* monolayer of MoS2, then modified (S replaced by F: 1.4 per nm²), recoil ejection of F from the surface, kick along the outward normal to the F atom, which has 3 F-Mo bonds to the surface and lies 0.27 Å below the highest atom, 1.40 nm² cell at 0 K, one trajectory after a recoil of 5.063 eV: r2SCAN molecular dynamics (remark: the fragment may still share charge with the slab where its flight was stopped) greatest force pulling the F back 2.56 eV/Å, rise of the F at the greatest force 0.63 Å, angle of its flight from the normal (as the F comes clear) 13 degrees, kinetic energy of its lateral motion (as the F comes clear) 0.06 eV, kinetic energy of the slab (as the F comes clear) 0.33 eV, largest displacement in the slab (as the F comes clear) 0.44 Å
* Cl-capped Si(111) (one Cl per first-layer Si) functionalized with 7.8 F per nm² by displacement of Cl, recoil ejection of F from the surface, outermost F atom with 1 F-Si bond to the surface, 6.741 eV recoil along the outward surface normal, 1.15 nm² cell, 0 K, single trajectory: r2SCAN molecular dynamics greatest force pulling the F back 4.35 eV/Å, rise of the F at the greatest force 0.45 Å, angle of its flight from the normal (as the F comes clear) 0 degrees, kinetic energy of its lateral motion (as the F comes clear) 0.00 eV, kinetic energy of the slab (as the F comes clear) 0.27 eV, largest displacement in the slab (as the F comes clear) 0.56 Å